Simulation summary

compound  case  theory  remark  oxygen 1s core-level binding energy minus its mean value in the film without defects [eV]
glassy InGaZnO4  O atom (neighbours Ga at 1.85 Å (which has 4 O), Zn at 1.97 Å (5 O), In at 2.12 Å (5 O)), pristine structure from quench run 3  LAK ΔSCF on r2SCAN geometries  not checked against measurements; a learned potential made the glass  -0.01